First-principles data

At the r2SCAN+U level, Ba2Co4Nd2O11 (P2/m) shows an intensity reflection coefficient at 450 nm of 23 %, an intensity reflection coefficient at 550 nm of 23 %, an intensity reflection coefficient at 633 nm of 21 % and an intensity reflection coefficient at 650 nm of 21 %.